Simulation summary

When rhombohedral Co2Cu5Al in R-3m is calculated with MACE-MPA-0 (machine-learned potential), the cell volume per atom is 12.1 Å^3/atom.
We ran r2SCAN meta-GGA on orthorhombic W2Mo in Cmcm (under biaxial strain of +2.4% in the (001) plane) and found that its average DOS within approximately ±0.2 eV of the Fermi level is 0.444 states/eV per atom and its average in-plane stress (tensile positive) is 11.14 GPa.
We ran vdW-DF3-opt1 on orthorhombic CrIr3Ru2 in Amm2 and found that its average DOS within approximately ±0.2 eV of the Fermi level is 0.774 states/eV per atom.
We ran DFT-LDA on rhombohedral Mg2YTaO6 in R3 and found that its calculated band-gap energy is 4.35 eV.